Computed values

Ho5Tl2Sb2 (Cmce), (401) surface | r²SCAN | work function φ: 3.63 eV